First-principles data

crystal  symmetry  method  remark  ΔE_mix vs. P2/m MnPtSe4 and P2/m MnPtS4 [meV atom⁻¹]
MnPtSe2S2  P2/m  LDA  not the ground state; doubtful: it includes the strain energy of another functional's geometry  3.139